{"compound": "cubic V4PS8", "space_group": "F-43m", "method": "mBEEF", "density of states within about 0.4 eV of the Fermi level [states/eV per atom]": 0.390, "spin polarisation near the Fermi level [%]": -59.18, "largest spin moment on one atom [μB]": 1.048}
{"compound": "(110)-oriented cubic Tl2GeF6 surface", "space_group": "Fm-3m", "system": "film thickness 9.0 Å", "method": "HSEsol", "theoretical band gap [eV]": 5.9}